At the r²SCAN level, a Ge-on-Zn substitution (GeZn) in ZnMgO$_{2}$ (space group #26) (alloy with an ordered atomic arrangement) (remark: this charge state isn't settled) shows a Bader charge of the Ge atom (defect charge +2) of 2.44 e and a Bader charge of the Ge atom (defect charge 0) of 1.28 e.